Simulation summary

Crystal, Symmetry, Case, observed, Theory, Remark, Calculated bandgap energy [eV]
Sb4Ta2O11, P-1, "+3% biaxial strain in the (001) plane, other dimensions held", -, AM05, -, 2.69
Ba3GaAlSn2, Imm2, -, -, HISS+SOC, -, 0.00
wurtzite ZnS, P63mc, -, "band gap = 3.91 eV (2H, 2 K, gap at Gamma)", LDA, -, 2.23
C2H6Cd, P21/c, +6.75% shear strain between [010] and [100], -, LDA, -, 3.74
GeSiO4, Cmmm, on the lattice of SnSiO4, -, mBJ, -, 2.75
Co3Sn4, C2/m, no spin, -, EV93, -, 0.00
CdSc4Sb4Se, R3m, on the lattice of CdAl4Sb4Se, -, HSE06, -, 1.49
HfZrTi2S4Se4, C2/m, at 4 GPa, -, HSE06+D3(BJ), "doubtful: the k-points may have missed a band edge, or a crossing of bands", 0.20